First-principles data

| Formula | Space group | Functional | Formation energy [eV per atom] |
|---|---|---|---|
| TlPF₆ (thallous hexafluorophosphate) | Pa3̄ | r2SCAN+rVV10 | -2.7 |